When F on the O site in hexagonal lanthanum sesquioxide (charge 0, spin 1/2, on the O site with 6 La at a mean 2.73 Å, about C3v symmetry, nucleus: La with 7 O at 2.31 to 2.76 Å, 3.97 Å from the atom with the most spin, mean of 3 alike) is calculated with DFT-HSE06 (remark: hardly checked against measurements for such a metal; this charge is never the stable one; the defect's images may have set the spin's place; the orbital term is left out, and may be large; the isotropic part lacks core polarization), the principal ¹³⁹La hyperfine value (smallest in size) is 13.9 MHz, the principal ¹³⁹La hyperfine value (middle in size) is 14.3 MHz and the principal ¹³⁹La hyperfine value (largest in size) is 15.0 MHz.